Simulation summary

Q: What does HSE give for a (001)-oriented yavapaiite-type BaGeO₈P₂ surface (terminated by half a plane of Ba, with O beneath, from the bulk band edges)?
A: The E_vac − E_VBM is 5.0 eV.

Task: estimate the HSE result for a (0001)-oriented rhombohedral BaO₁₁Ta₂V₂ surface (R-3m, No. 166) (terminated by half a plane of Ba, with O beneath, from the bulk band edges).
Answer: E_vac − E_VBM 6.3 eV

Task: estimate the HSE result for the (111) surface of InMoO4 (Cmmm) (ending in O over O and InMo, from the bulk band edges).
Answer: E_vac − E_VBM 6.1 eV

Q: What does HSE give for a (101)-oriented tetragonal CdMgP₄Si₂ surface (I-4, No. 82) (terminated by half a plane of Cd, with P beneath, from the bulk band edges)?
A: The E_vac − E_VBM is 6.0 eV.